First-principles data

Within DFT-r2SCAN, a neutral Ge vacancy in Mn2Ni3Ge [R-3m] (24-atom cell, from the pure elements) is found to have a formation energy of 2.54 eV. A neutral Vac_{Ni} center in magnesium nickel phosphide (MgNi4P2) [P42/mnm] (vs. pure elements, 28 atoms/cell) was studied in MACE-MPA-0 (machine-learned potential), where its formation energy equals 1.24 eV. A neutral Vac_{Ni} center in MoNiCu intermetallic [P-6m2] (vs. pure elements, 36 atoms/cell) was studied in DFT (LDA) (remark: doubtful: it includes the strain energy of another functional's geometry), where its formation energy equals 2.53 eV. Within PET-OMAD-S (machine-learned potential), a neutral Vac_{Te} center (site 3 of 5) in titanium telluride (Ti3Te5) [P-1] (32-atom cell, Te-rich growth conditions) is found to have a formation energy of 2.86 eV.